Simulation summary

PBEsol gives NbRuRhPt (Pmmm) a density of electronic states g(E) within roughly 0.4 eV on either side of the Fermi level of 0.611 states/eV per atom. BEEF-vdW predicts that a (100) film of ScRhPtIn (about 11 Å thick) has a density of electronic states g(E) within roughly 0.2 eV on either side of the Fermi level of 0.431 states/eV per atom. HSE06 gives the point defect Ir_Al in double perovskite strontium aluminum tantalate (Fm-3m) (1 in every 4 substituted) a calculated largest eigenvalue gap in the neighborhood of the Fermi level of 3.948 eV and a calculated energy of the lowest unoccupied state relative to the highest occupied state of 3.948 eV. r²SCAN gives the point defect Sb_As (site 1 of 2) in a sheet of As3Se4 (1 in every 12 substituted) a ΔE_sub of -0.24 eV. PBEsol predicts that the neutral point defect Co_Pd in CoPdNi2 (Cm) (36-site supercell, all Δμ = 0 relative to the elemental phases) has a ΔEf of -0.03 eV. r²SCAN predicts that the point defect Mn_Ni (site 3 of 4) in Ni5Sb2 (P-1) (1 in every 20 substituted) has a length of lattice vector a of 5.475 Å, a unit-cell parameter b of 6.072 Å, a length of lattice vector c of 6.991 Å, a mean distance between the dopant and its 11 nearest neighbours of 2.666 Å and a relative change in volume per atom of 1.648 %. PBEsol gives the neutral point defect Fe_Rh in Fe7Rh (Im-3m) (periodic cell with 32 atoms) a density of electronic states g(E) within roughly 0.4 eV on either side of the Fermi level of 0.905 states/eV per atom, a spin polarization near EF of 21.75 %, a cell spin magnetic moment of 71.18 Bohr magnetons and a largest atomic spin magnetic moment of 2.504 Bohr magnetons. As measured, AgAlSnSe4 (tetragonal) has a band gap of 1.85 eV. HSE06 gives AgAlSnSe4 (Imma) a calculated VBM–CBM gap of 0.68 eV.